Computed values

With PET-OMat-S (machine-learned potential), we obtain for PbMgSe2(100) (space group C2/m, no. 12) (film thickness 4.0 Å) a specific surface energy of 0.26 J/m².

With PBEsol, we obtain for a neutral Fe vacancy (site 2 of 3) in Ti2Fe3As2 (space group R3m) (28-atom cell) an average outward displacement of the defect's nearest neighbors of -0.038 Å and a largest displacement of a host atom of 0.223 Å.

With HSE06, we obtain for Hg2Cd3ZnS4Se2 (space group P1, no. 1) a theoretical E_g of 1.30 eV.

Calculations on PtCoW2(100) (space group I4/mmm, no. 139) (film thickness 3.8 Å) with BLYP yield an electron work function of 4.32 eV.